DFT results

gaseous ReH2⁻, quintet, anion of: rhenium dihydride by ωB97X-D3(BJ) → Hirshfeld charge of the rhenium atom -0.49 e, Hirshfeld charge per H atom -0.26 e, Hirshfeld spin population ρ_spin(Re) 3.93, Hirshfeld atomic spin population of each H 0.04
gaseous ReO2H, name: hydridodioxorhenium by ωB97X-D3(BJ) (remark: a ground state's spin is unsure) → Hirshfeld charge of the rhenium atom 0.69 e, Hirshfeld charge per O atom -0.31 e, Hirshfeld charge of the hydrogen atom -0.07 e, Hirshfeld spin population ρ_spin(Re) 1.83, Hirshfeld atomic spin population of each O 0.07, Hirshfeld spin population ρ_spin(H) 0.02